We ran r²SCAN+rVV10 on initially clean bixbyite Y₂O₃(111) after adsorption of 3.1 HCl/nm² (1.94 nm² surface cell) (remark: a rebuilt layer, which a real surface needn't reach) and found that its average Bader charge, before surface modification, on surface Y atoms that receive 1 added Cl is 2.19 e, its final-state mean Bader charge of surface yttrium bonded to 1 added Cl is 2.22 e, its initial mean bond distance to back-bonded O neighbours, intact bonds, for surface Y that takes up 1 added Cl is 2.259 Å and its mean Y–O back-bond length after modification, intact back bonds of surface Y bonded to 1 added Cl is 2.307 Å.
We ran r²SCAN+rVV10 on an aminated monoclinic HfO₂(001) slab (bridging NH₂: 3.8 nm⁻², bridging OH: 3.8 nm⁻²) with 7.6 HCl nm⁻² adsorbed (1.05 nm² surface cell) (remark: a rebuilt layer, which a real surface needn't reach; the starting surface has a lower form) and found that its average Bader charge before modification on lifted surface N bonded to 2 added H is -1.33 e and its post-modification mean Bader charge, lifted surface N bonded to 2 added H is -1.13 e.